Computed values

crystal & system & theory & result \\
\hline
gaseous Si(vinyl)4⁺ & doublet, rearranged, cation of: tetravinylsilane & ωB97X-D3(BJ) & E_ZPE 4.727 eV \\
gaseous Ta(NtBu)(OH)2⁻ & singlet, anion of: (tert-butylimido)dihydroxotantalum & ωB97X-D3(BJ) & E_ZPE 4.092 eV \\
gaseous ReH2⁺ & quintet, cation of: rhenium dihydride & ωB97X-D3(BJ) & E_ZPE 0.296 eV \\
gaseous Rh(SiH3)⁺ & doublet, rearranged, cation of: (silyl)rhodium & ωB97X-D3(BJ) & E_ZPE 0.634 eV; minimum harmonic frequency ω_min 336 cm^-1; max. harmonic vib. freq. 2298 cm^-1 \\
gaseous OsOF2 & name: difluorooxoosmium & ωB97X-D3(BJ) & E_ZPE 0.193 eV \\
gaseous WH2F3 & name: trifluorodihydridotungsten & ωB97X-D3(BJ) & E_ZPE 0.613 eV; minimum harmonic frequency ω_min 131 cm^-1; max. harmonic vib. freq. 2111 cm^-1 \\
gaseous Fe(CO)3(NH3)⁻ & doublet, anion of: amminetricarbonyliron & ωB97X-D3(BJ) & E_ZPE 1.670 eV \\
gaseous Si(nPr)F3⁺ & doublet, cation of: trifluoro(propyl)silane & ωB97X-D3(BJ) & E_ZPE 2.764 eV \\